DFT results

We ran HSE06 hybrid DFT on Ag3Ga2 [R-3] and found that its theoretical band gap is 0.00 eV.
When a (110)-oriented slab of Ba5Mg4Ga (about 9 Å thick ({110} on the underlying cubic axes), with Al for the outermost Ga) is calculated with GGA-PBEsol, the density of states within about 0.2 eV of the Fermi level is 1.102 states/eV per atom.
We ran HSEsol on the (11-20) facet of LaNiSb [P6_3/mmc] (4.4 Å film) and found that its theoretical band gap is 0.67 eV.
We ran mBJ on Cr incorporated on the Al sublattice in YAlO3 [Pnma] (1 in 8) and found that its net spin moment of the cell is 3 μB and its largest spin moment on one atom is 2.703 μB.
We ran GGA-PBEsol on Sb incorporated on the Si sublattice in Fe5Ga2Si [I4/mmm] (1 in 4) and found that its lattice constant a is 3.973 Å, its lattice constant c is 11.35 Å, its mean distance from the doped site to its 8 nearest neighbours is 2.492 Å and its change in volume per atom is 2.559 %.
We ran BEEF-vdW on the (100) facet of Ni2AuCu [I-4m2] (7.3 Å film) and found that its theoretical band gap is 0.00 eV.
When Pd incorporated on the Ru sublattice in Mo2RuAl5 [P4/mmm] (1 in 4) is calculated with PET-OMat-S (machine-learned potential), the substitution energy is -0.89 eV.
We ran r2SCAN meta-GGA on In incorporated on the Si sublattice (next to 4 Ni) in VNiSi [P3m1] (1 in 12) and found that its substitution energy is 1.34 eV.
We ran N12 on the (010) facet of Co6Ga5Al [Cmmm] (12.0 Å film) and found that its work function is 4.55 eV.
We ran GGA-PBEsol on the (100) surface of ScNi2Ge2 [I4/mmm] (7.7 Å film) and found that its density of states within about 0.2 eV of the Fermi level is 0.785 states/eV per atom.
When the (100) facet of SrAuBi2 [P4/nmm] (7.1 Å film) is calculated with vdW-DF3-opt1 (remark: doubtful: it includes the strain energy of another functional's geometry), the surface energy is 0.63 J/m².
When Br substituting for O (next to 1 Cu) in Sr2CuO3 [Immm] (1 in 15) is calculated with r2SCAN meta-GGA, the substitution energy is 2.75 eV.
We ran r2SCAN meta-GGA on Hf4NbMoC2N4 [P1] and found that its mean distance from C to its 6 nearest neighbours is 2.253 Å.
We ran GGA-PBEsol on CsMgTlCl6 [P312] and found that its bulk modulus is 16 GPa.
We ran GGA-PBEsol on the (10-10) facet of Fr2BiF6 [P-3m1] (11.4 Å film) (remark: doubtful: the average over energy may be far from the value at the Fermi level itself, and can even change the other way) and found that its density of states within about 0.2 eV of the Fermi level is 0.571 states/eV per atom.
We ran HSE06 hybrid DFT on Nb5W4 [I4/mmm] and found that its theoretical band gap is 0.00 eV.
When a (110)-oriented slab of Ca3SnSe4 (about 12 Å thick ({100} on the underlying cubic axes), with Zn for the outermost Ca) is calculated with HISS (remark: doubtful: the k-points may have missed a band edge, or a crossing of bands), the ionization potential is 5.68 eV.
We ran DFT-LDA on the (10-10) facet of Ni5Al [P-62m] (14.9 Å film) and found that its net moment is 0.19 μB per atom.
When the (0001) facet of Fe4Co3 [R-3m] (5.7 Å film) is calculated with HSE06 hybrid DFT (remark: doubtful), the spin polarisation near the Fermi level is -17.31 %.
When TiAgAl5 [Cm] is calculated with DFT-LDA, the density of states within about 0.4 eV of the Fermi level is 0.492 states/eV per atom.
We ran PET-MAD-S 1.6 (machine-learned potential) on a neutral Zr vacancy in Zr2VSi2 [P4/mbm] (30-atom cell, from the pure elements) and found that its defect formation energy is 4.60 eV.
We ran MACE-MPA-0 (machine-learned potential) on Zr8NbMoGa6 [I-42m] and found that its volume is 19.0 Å³ per atom.
We ran r2SCAN meta-GGA on Pt incorporated on the Ru sublattice in Ru2Al3 [I4/mmm] (1 in 10) and found that its lattice constant a is 3.073 Å, its lattice constant c is 14.37 Å, its mean distance from the doped site to its 14 nearest neighbours is 2.804 Å and its change in volume per atom is 0.427 %.
When Ti3Cu2Ga [P4/mmm] is calculated with vdW-DF3-opt1, the density of states within about 0.2 eV of the Fermi level is 1.020 states/eV per atom.